Calculated properties

We ran DFT-HSE06 on Na3LiRu2O6 (C2/m) and found that its calculated least direct gap is 2.16 eV.

We ran DFT-r2SCAN on Ti4FeCu (P4/mmm) and found that its plasma frequency is 3.58 eV, its rms Fermi velocity is 3.60 ×10⁵ m/s, its resistivity times mean free path is 14.4 ×10⁻¹⁶ Ω m², its lowest plasma frequency is 2.40 eV, its highest plasma frequency is 4.04 eV and its resistivity times mean free path along best axis is 11.0 ×10⁻¹⁶ Ω m².

We ran DFT-r2SCAN on BaPt2In9 (P6/mmm) and found that its states at the Fermi level is 0.40 per eV per atom.

We ran DFT-r2SCAN on La2Ni2AsP (P-6m2) and found that its electrons per atom (filled shells, La 5d) is 2.1, its electrons per atom (filled shells, La 4f) is 0.2, its band centre from the Fermi level (filled shells, La 4f) is -1.92 eV, its electrons per atom (filled shells, Ni 3d) is 8.9, its band centre from the Fermi level (filled shells, Ni 3d) is -1.81 eV and its electrons per atom (filled shells, As 4s) is 1.5.